Computed values

With EAM (force field), we obtain for tetragonal intermetallic Ta₃Mo₄ [I4mm, no. 107] a bulk modulus B_0 of 227 GPa.
Calculations on MoRh6Ga [P4/mmm] (+2.4% uniaxial strain along [100]) with DFT (r2SCAN) yield a calculated E_gap of 0.0 eV.
With DFT (r2SCAN), we obtain for rhombohedral intermetallic Au₂Pb₅ [R-3m, no. 166] a bulk modulus B_0 of 53 GPa.
With DFT (r2SCAN), we obtain for hexagonal chromium titanium aluminum carbide [P6₃/mmc, no. 194] a v_t (polycrystal) of 4.850 km/s and a Debye temperature from elastic wave velocities of 710.9 K.
With PET-OMat-S (machine-learned potential), we obtain for tetragonal CsCoC₄O₄ [I-4, no. 82] (-1% (001) biaxial strain) a V/N of 19 Å^3/atom.
With DFT (PBEsol), we obtain for InAl2As3 [Imm2] (+2% uniaxial strain along [001]) (remark: doubtful) a mean electronic dielectric constant ε_∞ of 11.09 and a polarization-averaged long-wavelength refractive index of 3.329.
With MACE-MPA-0 (machine-learned potential), we obtain for trigonal Pb₃Sn₃S₄Se₂ [P3m1, no. 156] (uniaxially strained by -3% along [11-20]) a V/N of 27 Å^3/atom.
With hybrid DFT (HSE06), we obtain for monoclinic ordered GeTe₀.₅S₁.₅ [C2, no. 5] (uniaxially strained by +1% along [010]) a maximum distance from Ge to its first-shell neighbors of 2.241 Å.